Q: What does r2SCAN+rVV10 give for the reaction O-H* + SiHMe(OEt)2 → O-SiHMe(OEt)* + EtOH (first ligand exchange) on α-cristobalite SiO2(101) with a single-silanol surface concentration of 4.9 × 10¹⁴ cm⁻² (A_cell = 1.63 nm²)?
A: The zero-point energy correction to the activation barrier from the adsorbed state is -0.08 eV, the ΔZPE (separated reactants → transition state) is -0.06 eV, the zero-point vibrational energy (ZPVE) correction to the adsorption energy prior to reaction is 0.02 eV and the change in zero-point energy from isolated reactants to isolated products is 0.00 eV.